DFT results

CoCeC2 (Amm2) by r²SCAN → volume 13 Å³ per atom
LiW2P3 (P63/mmc), no spin by PBE → volume 16 Å³ per atom
AuIrBa2 (Fm-3m) by PBE → volume 29 Å³ per atom
RaNi12B6 (Cmcm) by r²SCAN → volume 11 Å³ per atom